Calculated properties

crystal & space group & case & theory & remark & result \\
\hline
amorphous In-Ga-Zn oxide (In:Ga:Zn = 2:1:1) & - & O atom (bonded to 1 In, 1 Ga and 1 Zn; to 2 In, 1 Ga and 1 Zn without the defect; 3.01 Å from the defect) at an O vacancy (charge +2; the missing O was bonded to 2 In and 1 Ga; nearest metals In at 2.2 Å, Ga at 2.7 Å, Zn at 2.7 Å, In at 2.7 Å and Zn at 3.0 Å) & LAK on r²SCAN geometries & such values missed their lab check; a learned potential made the glass; the sign means little, as η is near 1 & NQCC C_Q for ¹⁷O -3.81 MHz \\
titanium disilicide (TiSi$_2$) & Fddd & C54, b < a < c, uniaxial strain ⊥ (100), transverse lattice vectors fixed & r2SCAN & - & lowest vibrational frequency of a small supercell strained 10.5% in tension (rigid translations removed, imaginary shown as negative) 3.14 THz \\
m-HfO$_2$ (001) slab in vacuum (P21/c, 6 cation layers) & - & after adsorption of 4 H$_2$O per 26 Å² on each of the two surfaces & r²SCAN+rVV10 & this method missed its lab check & γ$_{surf}$ (mean of both faces, relative to the crystal and free H2O at 0 K) -1.04 J m-2; average adsorption energy E$_{ads}$ per H$_2$O molecule, referenced to the clean slab (negative if favourable) -1.265 eV \\
In-Ga-Zn oxide (amorphous, 1:3:2 metal atomic ratio) & - & O atom (bonded to 2 Ga and 1 Zn; 2.72 Å from the defect) at an O vacancy holding two H (charge +2; as one H on metal and a hydroxyl; the missing O was bonded to 2 Ga and 1 Zn; nearest metals Ga at 1.7 Å, Zn at 1.9 Å, Ga at 2.5 Å, Ga at 3.1 Å and In at 3.5 Å) & HSE06 on r²SCAN geometries & such values missed their lab check; a learned potential made the glass & NQCC C_Q for ¹⁷O 5.91 MHz \\
breaking of the Si-N bond of the SiN_x model cluster Si(NH$_2$)$_3$-NH$_2$ by the HF/H$_3$O⁺ pair in water & - & associative mechanism, 3 additional explicit waters, preformed etchant complex at 1 mol/L & LC-ωPBE-D3(BJ)/SMD//B3LYP-D4 & this method missed its lab check; the change with temperature is unreliable; ωB97M-V's Si-N barriers are far below those from measured etch rates & decadic logarithm of the Eyring–Polanyi rate per bond in s⁻¹ at 80 °C with the pre-formed etchant complex at 1 mol dm⁻³ 7.9 \\
bare Ru(0001) & - & reaction [C6H15O3Si]* + HfCl4 → Cl* + [C6H15O3Si]HfCl3* at a full inhibitor layer of trimethoxy(propyl)silane (bound by Si(nPr)(OMe)3 → SiC6H15O3* + ½ H2; 1.9 per nm²), 1.57 nm² cell & rev-vdW-DF2//r²SCAN+rVV10 & not checked against measurements; other bonds change too & reaction energy before product desorption, relative to the separated reactants -0.81 eV \\
adsorbate-free Si(100) with buckled Si-Si dimers in a p(2×2) arrangement & - & C atom (in C2H6N; bonded to 3 H and N; one of 2 alike) of reacted SiH(NMe2)3 (split into C4H13N2Si (on Si) and C2H6N (on Si)), areal coverage of 0.85 per square nanometer & r²SCAN ΔSCF on r²SCAN+rVV10 geometries & not checked against measurements; other products may be lower & C 1s core-level shift relative to C bonded to 3 H and N in gas-phase SiH(NMe2)3 -0.40 eV; initial-state C 1s binding-energy shift vs. C bound to 3 H and N in gas-phase tris(dimethylamino)silane (TDMAS) 1.31 eV; final-state (screening) part of the C 1s shift (relative to C bonded to 3 H and N in gaseous SiH(NMe2)3) -1.71 eV \\
reaction SiH$_2$Cl(g) + e⁻ → SiHCl⁺(g) + H⁻(g) + e⁻ & - & - & CCSD(T)//ωB97X-D3(BJ) & not checked against measurements & thermochemical onset at 0 K 10.94 eV \\
low-density amorphous structure of InGaZnO$_4$ at 5.24 grams per cubic centimetre & - & O atom (of a hydroxyl; neighbours In at 2.22 Å (which has 5 O), In at 2.25 Å (6 O), In at 2.30 Å (5 O); H at 0.969 Å; 0.97 Å from the defect) at interstitial H (charge +1; as a hydroxyl; nearest metals In at 2.6 Å, In at 2.7 Å, In at 2.7 Å, Zn at 2.7 Å and Zn at 3.6 Å) & LAK on r²SCAN geometries & such values missed their lab check; a learned potential made the glass & NQCC C_Q for ¹⁷O -6.69 MHz; asymmetry parameter η of the electric field gradient tensor 0.41 \\
Cu & Fm-3m & B-F pair (interstitial B and F on Cu's site), 108-site supercell, 3.49 Å apart, sharing no host neighbours, B beside 6 Cu & RPBE on rescaled r²SCAN geometries & not checked against measurements; the lone B has another site of nearly the same energy; the interaction reaches far, so further shells and periodic images may matter & binding energy E$_b$ (positive values indicate an attractive interaction) 0.134 eV \\
bare RuAl(110) & - & surface Ru atom (bonded to H, 6 Al and 4 Ru; level with the adsorbate-free surface's top heavy atom; one of 2 alike) beside reacted PH3 (split into HP (on Ru) and 2 × H (on Ru)), coverage 1.00 per nm² & PBEsol ΔSCF on r²SCAN+rVV10 geometries & its lab check passed, but had no case like this; its calibration, in a metal, may not carry over; other products may be lower & Fermi-referenced Ru 3d5/2 XPS binding energy calibrated to a single measured peak 278.63 eV \\
gas-phase reaction Pt(dmap)2 + H2O → Pt(OH)(dmap) + Hdmap & - & dmap: 1-dimethylamino-2-propoxo & ωB97M-V//PBE0-D3(BJ) & not checked against measurements; the saddle lies below the separated products; the barrier from the reactants' complex may be much higher & single-step enthalpy barrier at 298 K from separated reactants 88.6 kJ/mol; Δ‡G (one step, 298 K, 1 bar, from separated reactants) 134 kJ/mol; Δ‡G (one step, 500 K, 1 bar, from separated reactants) 164 kJ/mol; Δ‡G (one step, 700 K, 1 bar, from separated reactants) 195 kJ/mol \\
isolated Si⁰–Ir⁰ atom pair & - & lowest-energy state found, classical scattering from the repulsive branch, as a function of c.m. collision energy & scalar-relativistic PBE0 & not checked against measurements & momentum-transport cross section for collisions at 100 eV 3.86 Å²; momentum-transport cross section for collisions at 300 eV 2.44 Å²; momentum-transport cross section for collisions at 1000 eV 1.29 Å²; momentum-transport cross section for collisions at 3000 eV 0.656 Å² \\
Ti(C$_2$H$_4$)Cl$_3$/Al$_3$Ti(110) (Al-terminated) & - & - & rev-vdW-DF2 & - & nearest-neighbour Ti_ads–Al_surf distance 2.73 Å; shortest bond between an Ti atom of the adsorbate and an Ti atom of the surface 2.75 Å; nearest-neighbour C_ads–Al_surf distance 2.05 Å; nearest-neighbour Cl_ads–Al_surf distance 2.34 Å; Ti–C bond length in the adsorbate 2.37 Å; length of the C–C bond in the adsorbed state 1.53 Å \\
amorphous In-Ga oxide (In:Ga = 3:1) & - & O atom (bonded to 3 In; 2.83 Å from the defect) at interstitial H (charge -1; as H on metal; nearest metals In at 1.9 Å, In at 2.0 Å, Ga at 2.8 Å, Ga at 3.2 Å and In at 3.4 Å) & HSE06 on r²SCAN geometries & such values missed their lab check; a learned potential made the glass; usually not the lowest form at this charge & NQCC C_Q for ¹⁷O 4.79 MHz \\
iridium (Ir) & Fm$\bar{3}$m & free-standing 1.33 nm thick (111) film, 6-layer slab at 300 K, current in the [10$\bar{1}$] direction & r2SCAN & not checked against measurements & width-normalized ballistic conductance 30.9 G₀/nm; ballistic electrical conductance divided by cross-section area 1.80 ×10¹⁵ S/m²; ballistic conductance per unit area relative to bulk 0.895; conductivity relative to bulk at the same constant relaxation time 0.690 \\
gas-phase reaction SiCl(CH3)3 + Si(CH3)(OSiH3)3 → Si(CH3)4 + SiCl(OSiH3)3 & - & second reactant: a molecular model of a methyl; surface modeled: a low-k organosilicate & PBE0-D3(BJ)//ωB97X-D3(BJ) & not checked against measurements & Δ$_r$H(298 K) 23.1 kJ/mol \\
gas-phase reaction V(NtBu)H3 → V(NtBu)H2 + H & - & - & a collision-limit estimate on ωB97M(2)//PBE0-D3(BJ) & not checked against measurements & upper-bound log10 k(p→∞) at 200 °C, with k in s⁻¹ -10.6; upper-bound log10 k(p→∞) at 300 °C, with k in s⁻¹ -5.8; upper-bound log10 k(p→∞) at 400 °C, with k in s⁻¹ -2.3 \\
niobium disilicide (NbSi$_2$) & P6$_2$22 & free-standing 0.88 nm thick (0001) film, number of atomic layers N = 4 & PBEsol on rescaled r²SCAN geometries & not checked against measurements & energy per atom relative to the bulk crystal at 0 K 0.513 eV/atom; effective surface energy γ$_{eff}$ at 0 K (excess energy per nominal area) 2.48 J m-2 \\
bare tungsten(110) & - & reaction RuCp2 → C10H9Ru* + H* (by C-H scission; RuCp2 = bis(cyclopentadienyl)ruthenium), supercell area of 1.13 nm² & optB88-vdW//r²SCAN+rVV10 & r2SCAN+rVV10 missed its lab check on barriers; crowded by its periodic images & E$_{TS}$ relative to the separated reactants -2.54 eV \\
gaseous CMe4 & - & name: neopentane & ωB97M-V//ωB97X-D3(BJ) & - & cation relaxation energy (E$_{relaxed}$ − E$_{neutral}$ geometry) -1.03 eV \\
TiO$_2$/SiO$_2$ superlattice (anatase structure, (001) orientation) & - & 2/2 cation monolayers per period, unstressed, P21/m phase, axes as in the undistorted anatase cell, a ≤ b & PBEsol & the same calculation in r2SCAN+rVV10 missed its lab check & soft-mode frequency (E ∥ a) 407 cm-1; frequency of the soft mode polarized along b 415 cm-1; c-axis soft-mode frequency 495 cm-1; soft-mode fraction of the ionic dielectric tensor component ε$_{ion}$,aa 0.22; fractional soft-mode contribution to ε$_{ion}$ along b 0.48; soft-mode fraction of the ionic dielectric constant along c 0.75 \\
alpha-quartz silicon(IV) oxide & P3$_2$21 & Cu incorporated on the Si sublattice, charge -2, spin 1/2, about C2 symmetry, nucleus: O with 1 Si at 1.56 Å and 1 Cu at 1.92 Å, 1.92 Å from the atom with the most spin, mean of 2 alike & r²SCAN on HSE06 geometries & in a test radical the isotropic part was over 25% off the all-electron value & isotropic hyperfine interaction with the oxygen-17 nucleus -30.3 MHz; ¹⁷O anisotropic hfi parameter (A∥ − a)/2 -8.90 MHz \\
alpha-GeTe & R3m & interstitial Cr & r²SCAN+rVV10 with HSE06 band edges & a lower state may be missing; a further charge may be stable; a charge may not be stable; this method missed its lab check & most positive stable charge 2 e \\